{"formula": "free-standing (001)-oriented anatase TiO2 film (I41/amd, 6 cation layers thick)", "case": "2×2 slab, coverage of 6 H2O per 57 Å² on each face", "xc": "r²SCAN+rVV10", "remark": "not checked against measurements; some molecules are loosely bound and turn easily; sensitive to the arrangement of H", "absolute value of the vacuum-level discontinuity across the film [eV]": 0.07, "ionization potential change ΔI compared with the bare slab (bulk valence band top to vacuum level, both faces averaged) [eV]": -0.92}
{"formula": "free-standing (110) slab of monoclinic (P21/c) HfO2 with 8 cation layers", "case": "each surface carrying 2 added H2O per 38 Å²", "xc": "r²SCAN+rVV10", "remark": "not checked against measurements; sensitive to the arrangement of H", "absolute value of the vacuum-level discontinuity across the film [eV]": 0.01, "ionization potential change ΔI compared with the bare slab (bulk valence band top to vacuum level, both faces averaged) [eV]": -0.45}
{"formula": "a free-standing (001) film of 2 cation layers cut from tetragonal (P42/nmc) ZrO2", "case": "indexed on a 3.6 × 3.6 × 5.2 Å cell, with 2 H2O taken up on each face per 26 Å² cell", "xc": "r²SCAN+rVV10", "remark": "not checked against measurements; the film left that phase as it relaxed, and what it became depends on the search; sensitive to the arrangement of H", "absolute value of the vacuum-level discontinuity across the film [eV]": 0.00}
{"formula": "free-standing (01-11) film of 6 cation layers cut from hexagonal (P-3m1) La2O3", "case": "hkl for a 3.9 × 3.9 × 6.1 Å cell, 2×1 in-plane cell, +3 H2O per face per 55 Å²", "xc": "LDA on r²SCAN+rVV10 geometries", "remark": "not checked against measurements; sensitive to the arrangement of H", "absolute value of the vacuum-level discontinuity across the film [eV]": 0.00}
{"formula": "free-standing (100) slab of monoclinic (P21/c) Hf0.5Zr0.5O2 with 6 cation layers", "case": "alternating Hf and Zr planes, 1 HCl adsorbed per 27 Å² cell on each surface", "xc": "LDA on r²SCAN+rVV10 geometries", "remark": "not checked against measurements; sensitive to the arrangement of H", "absolute value of the vacuum-level discontinuity across the film [eV]": 0.03}
{"formula": "β-Ga2O3 film (C2/m phase, (100) orientation, free-standing, 6 cation layers)", "case": "hkl for a 12.2 × 3.0 × 5.8 Å cell, 2×1 in-plane cell, +1 H2O per face per 35 Å²", "xc": "LDA on r²SCAN+rVV10 geometries", "remark": "not checked against measurements; sensitive to the arrangement of H", "absolute value of the vacuum-level discontinuity across the film [eV]": 0.01}
{"formula": "free-standing wz-GaN(11-20) (bulk space group P6_3mc, thickness of 10 cation layers)", "case": "each surface carrying 1 added H2O per 29 Å²", "xc": "LDA on r²SCAN+rVV10 geometries", "remark": "not checked against measurements; sensitive to the arrangement of H", "absolute value of the vacuum-level discontinuity across the film [eV]": 0.00}
{"formula": "unsupported (101) slab of rutile GeO2 (space group P42/mnm) containing 6 cation layers", "case": "2×1 slab, coverage of 1 NH3 per 46 Å² on each face", "xc": "PBEsol on r²SCAN+rVV10 geometries", "remark": "not checked against measurements; sensitive to the arrangement of H", "absolute value of the vacuum-level discontinuity across the film [eV]": 0.00}